Simulation summary

Task: estimate the r2SCAN+rVV10 result for Ti<sub>2</sub>RuO<sub>7</sub> (Cmc2<sub>1</sub>, no. 36).
Answer: heat of formation -2.34 eV atom⁻¹

Task: estimate the r2SCAN+U+rVV10 result for V<sub>2</sub>WO<sub>7</sub> (P-1, no. 2).
Answer: heat of formation -2.34 eV atom⁻¹

Q: What does DFT (r2SCAN) give for Nb<sub>3</sub>Ag<sub>5</sub> (C2/m, no. 12)?
A: The heat of formation is 0.02 eV atom⁻¹.

Task: estimate the DFT (r2SCAN) result for Co<sub>5</sub>Ge<sub>3</sub> (C2/c, no. 15).
Answer: heat of formation 0.00 eV atom⁻¹